DFT results

Formula	Space group	Case	Functional	Result
Sn6B3O9Br2Cl	R3, No. 146	-	LAK	m_e* 0.83 mₑ
RuAl3	P4_2/mnm, No. 136	boron dopant on an aluminum site (9-fold site), substitution level 1/24	r2SCAN	a 6.494 Å; cell length c 6.390 Å; mean dopant-site bond length (CN = 9) 2.613 Å; volume change per atom -2.364 %